orthorhombic Bi2SiO5 in Cmc2_1 by ensemble Monte Carlo (on r2SCAN's valleys corrected by HSE06) (remark: with couplings borrowed from higher states) → electron peak velocity v_peak at 600 K 0.836 10⁷ cm/s, E-field to attain 90% of max. electron velocity (600 K) 780 kV/cm, electron drift mobility in the field direction from Monte Carlo simulation at 600 K 12 cm2/V·s, average energy per electron at 600 K in an electric field of 100 kV/cm 0.079 eV, average electron velocity over the first 50 nm at 100 kV/cm and 600 K 0.11 10⁷ cm/s, electron drift velocity v_d (E = 100 kV/cm, T = 600 K) 0.11 10⁷ cm/s